Task: estimate the GGA-PBE result for TaWSi4 (010) (space group Cmmm) (8.0 Å film).
Answer: DOS within ~0.2 eV of EF 0.373 states/eV per atom

Task: estimate the GGA-PBE result for L12 Fe3Pt (111) (space group Pm-3m) (4.2 Å film).
Answer: DOS within ~0.2 eV of EF 1.161 states/eV per atom, spin polarization near EF -60.09 % and max. atomic spin moment ms 2.909 Bohr magnetons

Task: estimate the r2SCAN meta-GGA result for YB4 (100) (space group P4/mbm) (7.1 Å film) (remark: doubtful).
Answer: DOS within ~0.2 eV of EF 0.183 states/eV per atom

Q: What does GGA-PBE give for fcc Pt (001) (17.6 Å film)?
A: The DOS within ~0.2 eV of EF is 1.840 states/eV per atom.

Task: estimate the GGA-PBEsol result for the (110) surface of B2 RuTi (space group Pm-3m) (8.6 Å film).
Answer: DOS within ~0.2 eV of EF 0.722 states/eV per atom

Q: What does r2SCAN meta-GGA give for the (001) surface of rock-salt InN (space group Fm-3m) (9.3 Å film)?
A: The DOS within ~0.2 eV of EF is 0.123 states/eV per atom.

Task: estimate the DFT-LDA result for a sheet of Fe2PCl (space group P4mm) (1 layer) (remark: doubtful).
Answer: DOS within ~0.2 eV of EF 0.756 states/eV per atom

Q: What does optB86b-vdW give for 3R-NbSe2?
A: The DOS within ~0.2 eV of EF is 0.867 states/eV per atom and the Fermi velocity averaged over the Fermi surface is 2.639 10⁵ m/s.

Q: What does GGA-PBEsol give for CoCuAl2 (100) (space group Pmn21) (8.2 Å film)?
A: The DOS within ~0.2 eV of EF is 0.376 states/eV per atom.

Task: estimate the revPBE result for a sheet of HfZrSe2Te2 (space group P2/m) (2 layers).
Answer: DOS within ~0.2 eV of EF 0.188 states/eV per atom

Task: estimate the r2SCAN+D3(BJ) result for the (101) surface of AgO (space group P42/mmc) (11.1 Å film).
Answer: DOS within ~0.2 eV of EF 0.458 states/eV per atom

Q: What does GGA-PBE give for ordered Sn0.4Ge0.6 (100) (space group C2/m) (18.7 Å film, hydrogen-capped) (remark: doubtful)?
A: The DOS within ~0.2 eV of EF is 0.029 states/eV per atom.

Task: estimate the GGA-PBE result for CoNiAs2 (space group P-3m1).
Answer: DOS within ~0.2 eV of EF 0.685 states/eV per atom and Fermi velocity averaged over the Fermi surface 4.395 10⁵ m/s

Q: What does GGA-PBE give for PtBi2 (space group I4/mmm)?
A: The DOS within ~0.2 eV of EF is 0.466 states/eV per atom, the Fermi velocity averaged over the Fermi surface is 7.158 10⁵ m/s, the VRH shear modulus G is 13.71 GPa, the VRH Young's modulus is 37.79 GPa, the single-crystal elastic constant C11 is 79.77 GPa and the single-crystal elastic constant C12 is 60.50 GPa.

Q: What does r2SCAN+SOC give for ordered WGe0.5Si1.5 (010) (space group Cmmm) (4.0 Å film)?
A: The DOS within ~0.2 eV of EF is 0.885 states/eV per atom.

Task: estimate the GGA-PBE result for dhcp Al (0001) (7.1 Å film).
Answer: DOS within ~0.2 eV of EF 0.386 states/eV per atom